First-principles data

| Formula | System | Functional | net Bader charge on O in the ground state [e] | O Bader charge variation ΔQ with respect to the perfect lattice [e] |
|---|---|---|---|---|
| m-HfO₂ | (Sn_{Hf}–Sn_{Hf}) defect complex, charge -2, atom: O with 2 Sn at 1.98 to 2.17 Å and 1 Hf at 2.06 Å, 2.0 Å from the defect | r2SCAN | -1.30 | -0.01 |